DFT results

When magnesium-site gallium neighboring magnesium-site boron in rock-salt magnesium monoxide (charge +2, Cs symmetry, local vibrational mode: the highest of 4) is calculated with DFT-r2SCAN (remark: its lab check passed, but had no case like this), the isotope shift of the harmonic wavenumber (¹⁰B in place of ¹¹B at the defect's B) is 41.9 cm-1.